DFT results

## otherwise H-covered Si(001)-2×1 with rebonded SB steps, reaction SiH2Cl2(g) → SiH2Cl* + Cl* (dissociative adsorption; SiH2Cl goes to the Ge atom and Cl to the Si atom) at two neighbouring rebonded atoms at a step's foot (bare Si and bare Ge), 4.73 nm² cell
r²SCAN+rVV10 results
change in activation energy on including ZPE, with the adsorbed state as the initial state: -0.01 eV
ZPE contribution to the saddle-point energy relative to the separated reactants: -0.01 eV
ZPE shift of the initial-state adsorption energy (before reaction): 0.01 eV
ΔZPE of reaction (separated reactants → product): 0.02 eV